Task: estimate the r2SCAN+rVV10 result for LaBi(100) [Fm3̄m] grown on PdS(100) [P4₂/m].
Answer: shortest distance across 2.69 Å and interface dipole -1.27 eV